Computed values

r²SCAN+rVV10 gives zirconium telluride (Zr2Te7) in P-31m a density of 6.09 g/cm³, an energy above competing phases of 102 meV/atom and a cohesive energy of 3.92 eV/atom.

r²SCAN+rVV10 predicts that NaCl-type SrSe has a density of 4.54 g/cm³, an energy above competing phases of -511 meV/atom and a cohesive energy of 4.70 eV/atom. Experimentally, it has a density of 4.54 g/cm³ and a cohesive energy of 776 kJ/mol (heats of formation).